DFT results

YScP2 (No. 166) | SCAN+rVV10 | volume: 21 Å^3/atom
Mn2AlGe (I4mm), +2% uniaxial strain along [110] | r2SCAN+rVV10 (remark: doubtful: the average over energy may be far from the value at the Fermi level itself, and can even change the other way) | density of electronic states g(E) within roughly 0.2 eV on either side of the Fermi level: 0.595 states/eV per atom
AlGeO3 (No. 162) | HSE06 (remark: doubtful: it includes the strain energy of another functional's geometry) | formation energy from the elements: -2.4 eV/atom
SmOsGe3 (No. 107), constrained to the LaOsGe3 lattice | r²SCAN | net magnetization: 1.1 μ_B/atom
Mg3Pd2In (No. 123) | r²SCAN | (ρλ)_c: 10.47 10⁻¹⁶ Ω m²
CsRb2MnO4 (No. 82) | r2SCAN+rVV10 | volume: 23 Å^3/atom
InB2AsSb2 (No. 156) | MACE-MPA-0 (machine-learned potential) (remark: without LO-TO splitting) | highest phonon wavenumber at q = 0 (without LO–TO splitting): 491 cm-1
Cs2KInCl4 (No. 10) | PET-OMAD-S (machine-learned potential) | formation energy from the elements: -1.7 eV/atom